Computed values

ωB97M(2)//PBE0-D3(BJ) gives the gas-phase reaction PMe2(NMe2) → PMe2 + NMe2 (remark: not checked against measurements) a reaction enthalpy for bond cleavage at 298 K of 300.0 kJ mol⁻¹. LAK + defect scattering theory gives off-center substitutional Cl at the Al site in cubic intermetallic Al₂Sc (space group Fd-3m) (remark: not checked against measurements) a Δρ<sub>0</sub>/c in the dilute limit of 28.4 μΩ cm per at.%.